Calculated properties

formula & space group & functional & remark & formation enthalpy [eV per atom] \\
\hline
In3P2 & P-3m1 & r²SCAN+SOC & - & 0.02 \\
MgSc$_2$O$_4$ & R3m & DFT (PBEsol) & - & -3.33 \\
PtTi2S3Se3 & P3m1 & PET-OMat-S (machine-learned potential) & doubtful: it includes the strain energy of another functional's geometry & -0.91 \\
FeGaGe & F-43m & DFT (PBEsol) & - & -0.02 \\
Zr$_2$Cu$_3$Ga & R-3m & HSE06 hybrid DFT & doubtful: it includes the strain energy of another functional's geometry & -0.27 \\
Ta$_2$CrRu & P4/mmm & optB88-vdW & - & -0.30 \\
Ba$_2$SrAl$_2$MoO$_9$ & P-3m1 & rMS-RPBEl & - & -2.59 \\
FeAu$_3$ & Pmmn & AM05 & doubtful: it includes the strain energy of another functional's geometry & 0.12 \\
Rb4NbO4 & C2/m & MACE-MPA-0 (machine-learned potential) & - & -1.73 \\
LuIr$_2$ & Fd-3m & r2SCAN meta-GGA & - & -0.88 \\
LaZrCu$_2$Sb$_2$ & P-3m1 & DFT (PBEsol) & - & -0.63 \\
La2RhGe & Amm2 & rMS-RPBEl & - & -0.80 \\
POCl & P4/nmm & SCAN+rVV10 & - & -0.67 \\
Sc$_6$Ni$_2$PdZn$_3$ & Cmmm & MACE-MPA-0 (machine-learned potential) & - & -0.50 \\
ordered Ru$_3$ZnSi$_{0.5}$Ge$_{1.5}$ & I4mm & MACE-MPA-0 (machine-learned potential) & - & -0.24 \\
Ir$_2$InPb & P4/mmm & r2SCAN meta-GGA & - & 0.22 \\
Y$_2$In$_2$Se & R-3m & TM & - & -0.95 \\
Cs$_2$RbRhCl$_6$ & Fm-3m & DFT (PBEsol) & - & -1.54 \\
ordered Mg$_{0.75}$Zn$_{1.25}$Ge & P-43m & WC & - & -0.06 \\
ordered Cd$_{0.5}$Zn$_{0.5}$Te & Cm & r2SCAN meta-GGA & - & -0.56 \\
SrLuPt2Ga2 & P-3m1 & r2SCAN meta-GGA & - & -1.06 \\
HfRhCuAl & F-43m & MACE-MPA-0 (machine-learned potential) & - & -0.65 \\
NbCu & P4/mmm & HSE06 hybrid DFT & - & 0.16 \\
TiNi4Ga & F-43m & BEEF-vdW & - & -0.31 \\